β-silicon nitride, B–Ge complex (B_Si–Ge_Si), charge 0, spin 1/2, about Cs symmetry, nucleus: N with 3 Si at 1.74 to 1.75 Å, 2.81 Å from the atom with the most spin, mean of 2 alike | HSE06 | principal ¹⁴N hyperfine value (smallest in size): 1.07 MHz | principal ¹⁴N hyperfine value (middle in size): 1.08 MHz | principal ¹⁴N hyperfine value (largest in size): 15.1 MHz | core-polarization part of the isotropic ¹⁴N hyperfine coupling: -4.50 MHz